First-principles data

Within DFT-r2SCAN, W replacing Zn near the interface of an amorphous Al2O3 layer on amorphous InGaZn4O7 (0.0 Å from interface 1 on the amorphous Al2O3 side) (remark: one site in one model; the same calculation in HSE06 missed its lab check) is found to have a +4/+3 CTL referenced to the VBM of amorphous InGaZn4O7 of 1.04 eV.
O interstitial near the amorphous HfO2/amorphous InGaZn4O7 interface (distance to interface 2 = 1.0 Å, in a-InGaZn4O7, CN(O) = 2 at q = +2, CN(Hf) = 2 and CN(Zn) = 1 at q = -2) was studied in DFT-HSE06 (remark: one site in one model; the glass itself may hold the carrier; includes a wider rearrangement of the stack; the defect moves or rebonds away from this site; not converged with the cell's size; its depth differs with its charge; this method missed its lab check), where its 0/-2 CTL referenced to the VBM of amorphous InGaZn4O7 equals 2.05 eV, its CTL (0/-2) depth below the a-InGaZn4O7 CBM equals 0.42 eV, its 0/-2 CTL referenced to the VBM of amorphous HfO2 equals 2.07 eV and its CTL (0/-2) depth below the a-HfO2 CBM equals 3.48 eV.